{"formula": "monoclinic Rb2N2F", "sg": "C2/m", "case": "+2.4% shear strain between [001] and [010]", "xc": "DFT (PBEsol)", "near-Fermi-level density of states (DOS, window half-width ≈ 0.2 eV) [states/eV per atom]": 0.477, "E_strained − E_unstrained [meV atom⁻¹]": 0.480, "tangential stress [GPa]": 0.303}
{"formula": "rhombohedral Fe3Si2", "sg": "R-3m", "xc": "DFT (PBEsol)", "near-Fermi-level density of states (DOS, window half-width ≈ 0.2 eV) [states/eV per atom]": 0.736, "spin polarization near the Fermi level [%]": -52.52, "maximum local spin moment [μ_B]": 1.574}
{"formula": "orthorhombic TaW3Ir2", "sg": "Cmmm", "xc": "r2SCAN+rVV10", "near-Fermi-level density of states (DOS, window half-width ≈ 0.2 eV) [states/eV per atom]": 0.421}
{"formula": "monoclinic BaTi2AlO6", "sg": "Cm", "xc": "DFT (PBEsol)", "near-Fermi-level density of states (DOS, window half-width ≈ 0.2 eV) [states/eV per atom]": 0.308, "spin polarization near the Fermi level [%]": 75.98, "maximum local spin moment [μ_B]": 0.517}
{"formula": "cubic TaRuCoGa", "sg": "F-43m", "case": "+1% biaxial strain in the (111) plane", "xc": "DFT-LDA", "near-Fermi-level density of states (DOS, window half-width ≈ 0.2 eV) [states/eV per atom]": 0.701, "average vF [10⁵ m/s]": 2.536, "spin polarization near the Fermi level [%]": 23.54, "maximum local spin moment [μ_B]": 0.585, "magnetocrystalline anisotropy per atom (positive favours an easy axis over an easy plane) [meV atom⁻¹]": 0.004, "MAE density (easy axis if positive) [MJ/m³]": 0.051}
{"formula": "orthorhombic SrCaIr2Al6", "sg": "Amm2", "xc": "HSE06 hybrid DFT", "near-Fermi-level density of states (DOS, window half-width ≈ 0.2 eV) [states/eV per atom]": 0.440}
{"formula": "Ga3AlN2As2", "sg": "Pm", "case": "+2% biaxial strain in the (001) plane", "xc": "HSE06 hybrid DFT", "near-Fermi-level density of states (DOS, window half-width ≈ 0.2 eV) [states/eV per atom]": 0.008}
{"formula": "tetragonal Mo2Cr3", "sg": "I4/mmm", "xc": "r2SCAN meta-GGA", "near-Fermi-level density of states (DOS, window half-width ≈ 0.2 eV) [states/eV per atom]": 0.683}